Task: estimate the PBEsol result for SnPbMg2Ba [P4/nmm].
Answer: phonon-limited resistivity at 300 K along the best direction, with spin-orbit coupling 22.02 μΩ cm, ratio of the highest to the lowest resistivity by direction, with spin-orbit coupling 30.59, phonon-limited resistivity at 77 K by Ziman's formula, with spin-orbit coupling 7.15 μΩ cm, rise of the phonon-limited resistivity with temperature at 300 K, with spin-orbit coupling 0.343 % per K, Drude lifetime of the electrons at 300 K, with spin-orbit coupling 13.1 fs and plasma energy in PBEsol, with spin-orbit coupling 3.40 eV

Task: estimate the PBEsol result for SnCdAu [F-43m].
Answer: phonon-limited resistivity at 300 K along the best direction, with spin-orbit coupling 8.54 μΩ cm, ratio of the highest to the lowest resistivity by direction, with spin-orbit coupling 1, phonon-limited resistivity at 77 K by Ziman's formula, with spin-orbit coupling 1.77 μΩ cm, rise of the phonon-limited resistivity with temperature at 300 K, with spin-orbit coupling 0.34 % per K, Drude lifetime of the electrons at 300 K, with spin-orbit coupling 13.5 fs and plasma energy in PBEsol, with spin-orbit coupling 6.52 eV

Task: estimate the PBEsol result for LiIr [R3m].
Answer: phonon-limited resistivity at 300 K along the best direction, with spin-orbit coupling 10.71 μΩ cm, ratio of the highest to the lowest resistivity by direction, with spin-orbit coupling 349.51, phonon-limited resistivity at 77 K by Ziman's formula, with spin-orbit coupling 2.70 μΩ cm, rise of the phonon-limited resistivity with temperature at 300 K, with spin-orbit coupling 0.358 % per K, Drude lifetime of the electrons at 300 K, with spin-orbit coupling 10.3 fs and plasma energy in PBEsol, with spin-orbit coupling 5.45 eV

Q: What does PBEsol give for LiPt2Cu [R-3m]?
A: The phonon-limited resistivity at 300 K along the best direction, with spin-orbit coupling is 4.15 μΩ cm, the ratio of the highest to the lowest resistivity by direction, with spin-orbit coupling is 4.91, the phonon-limited resistivity at 77 K by Ziman's formula, with spin-orbit coupling is 0.92 μΩ cm, the rise of the phonon-limited resistivity with temperature at 300 K, with spin-orbit coupling is 0.361 % per K, the Drude lifetime of the electrons at 300 K, with spin-orbit coupling is 23.2 fs and the plasma energy in PBEsol, with spin-orbit coupling is 6.10 eV.